Zr₂SrBaO₆ in Imm2 / DFT (LDA) (remark: doubtful: it includes the strain energy of another functional's geometry) / energy relative to the composition-weighted average of SrZrO₃ and BaZrO₃ in their Imma forms 9.975 meV per atom